Computed values

GGA-PBEsol run on orthorhombic Na3BrI2 (Imm2, no. 44) finished: Debye temperature derived from elastic moduli = 68.91 K